Simulation summary

r2SCAN meta-GGA gives Mn₃C₄ (manganese carbide) (space group Immm) (remark: doubtful: it includes the strain energy of another functional's geometry) a formation energy of 0.69 eV per atom.
DFT (PBEsol) gives Sr₂FeTaO₆ (strontium iron tantalum oxide) (space group P4/mmm) a formation energy of -2.69 eV per atom.